DFT results

LiCd [No. 187] / DFT (PBE) / volume: 19.9 Å³/atom
HfCoNi2Si4 [No. 6], uniaxial [100] strain of -0.8% / SevenNet-l3i5 (machine-learned potential) / volume: 13.7 Å³/atom
HfTiSiGeO8 [Imm2] / DFT (PBEsol) / volume: 10.0 Å³/atom
Ni7Al2Ge2 [No. 187], -0.75% isotropic strain within the (0001) plane / DFT (PBEsol) / volume: 11.8 Å³/atom
MgZnSi2O6 [No. 8], uniaxial [010] strain of +2% / rigid-ion Morse (force field) / volume: 10.1 Å³/atom
CrTaC2 [P4/mmm] / DFT (PBE) / volume: 10.3 Å³/atom
Sc3Ge2Cl [No. 164] / PET-OMAD-S (machine-learned potential) / volume: 20.2 Å³/atom
AlB7N8 [Cm], +1% biaxial strain in the (001) plane / GFN1-xTB (tight binding) / volume: 6.6 Å³/atom
TiMoN2 [No. 164] / PET-OMAD-S (machine-learned potential) / volume: 9.6 Å³/atom
Zr2Ir3Pt3B2 [No. 99] / MACE-MPA-0 (machine-learned potential) (remark: doubtful: it relaxed to a cell whose proportions differ from the given one's by over 8%) / volume: 15.0 Å³/atom
BaSrHfPbO6 [F-43m] / r2SCAN meta-GGA / volume: 14.8 Å³/atom
ordered Sn0.5Si0.5O2 [No. 5], -3% isotropic strain within the (001) plane / DFT (PBE) / volume: 17.9 Å³/atom